First-principles data

| Compound | System | Method | Remark | Result |
|---|---|---|---|---|
| hydroxylated α-Al₂O₃(0001) termination with 15.3 μ-OH/nm² | surface Al atom (bonded to 5 O, and to S of the adsorbate; 0.8 Å below the adsorbate-free surface's top heavy atom) beside the adsorbed product of the step OH* + EtSH → SEt* + H2O, coverage 0.73 per nm² | r²SCAN ΔSCF on r²SCAN+rVV10 geometries | its lab check passed, but had no case like this; its calibration, in a metal, may not carry over; the product may have lower forms | Al 2p3/2 core-level binding energy (CLBE, from the surface's pre-adsorption vacuum level, aligned to one measured peak) 77.72 eV |
| clean RuAl(110) | surface Al atom (bonded to 6 Ru and 4 Al, and to O of the adsorbate; level with the adsorbate-free surface's top heavy atom) beside intact adsorbed acetylacetone (enol), coverage 1.00 per nm² | PBEsol ΔSCF on r²SCAN+rVV10 geometries | its lab check passed, but had no case like this; its calibration, in a metal, may not carry over | binding energy Eb of the aluminum 2p3/2 level with respect to the Fermi energy after calibration to one experimental line 72.28 eV |
| AlN(0001), with three F for every four top Al atoms | surface Al atom (bonded to 3 N, and to C of the adsorbate; 1.7 Å below the adsorbate-free surface's top heavy atom) beside reacted AlMe2Cl (split into C2H6Al (on Al and F) and Cl (on Al)), coverage 1.00 per nm² | r²SCAN ΔSCF on r²SCAN+rVV10 geometries | its lab check passed, but had no case like this; the slab has an unscreened polarization field; the slab's own field lowers the top's lines by roughly 0.55 eV against the substrate's; its calibration, in a metal, may not carry over; other products may be lower | Al 2p3/2 core-level binding energy (CLBE, from the surface's pre-adsorption vacuum level, aligned to one measured peak) 80.08 eV |
| bare NiAl(110) | surface Al atom (bonded to 6 Ni and 3 Al, and to O of the adsorbate; 0.2 Å above the adsorbate-free surface's top heavy atom) beside intact adsorbed N2O, coverage 1.08 per nm² | RPBE ΔSCF on r²SCAN+rVV10 geometries | its lab check passed, but had no case like this; its calibration, in a metal, may not carry over; at best metastable, as a reacted form is lower | binding energy Eb of the aluminum 2p3/2 level with respect to the Fermi energy after calibration to one experimental line 72.71 eV |